First-principles data

hybrid DFT (HSE06) predicts that RbAg₂AsS₄ (I222) has a calculated least direct gap of 1.72 eV.